Computed values

InSiTe<sub>3</sub> [P-31m]; rVV10; volume: 32.2 Å^3/atom
Li2NaTa3O9 [P-3m1]; PBEsol; formation energy from the elements: -2.65 eV/atom
ScAg2InO4 [P-3m1]; r2SCAN; electron effective mass m*: 0.40 m₀
TiTaAu [P4/nmm]; SevenNet-0 (machine-learned potential); Voigt–Reuss–Hill shear modulus: 22.03 GPa; aggregate Young's modulus Y (VRH): 63.09 GPa; stiffness matrix element C11: 165.0 GPa; stiffness matrix element C12: 149.7 GPa; stiffness matrix element C13: 141.4 GPa; stiffness matrix element C33: 208.6 GPa